DFT results

Q: What does LAK on r2SCAN geometries give for a Zn atom (bonded to 5 O; 3.84 Å from the defect) at an O vacancy (charge +2; the missing O was bonded to 3 In and 1 Ga; nearest metals Ga at 2.1 Å, In at 2.3 Å, In at 2.4 Å, In at 2.5 Å and Zn at 3.1 Å) in amorphous InGaZnO₄ (a-InGaZnO₄) (remark: such values missed their lab check; a learned potential made the glass; includes a lasting rearrangement of the glass)?
A: The electric quadrupole interaction constant C_Q(⁶⁷Zn) is 25.6 MHz.